rock-salt beryllium telluride / PBEsol / formation energy from the elements 0.1 eV atom⁻¹
orthorhombic Y₂ScN₃ in Immm, no. 71 / AK13 / computed band-gap energy 0.9 eV
BCl3 in P63/m, at 2 GPa / PBEsol+D3(BJ) / lowest Γ-point phonon frequency excluding acoustic modes (imaginary reported as negative) 63.04 cm^-1
InAl5As6 in C222 / DD-RSH-CAM / computed lowest direct bandgap 2.294 eV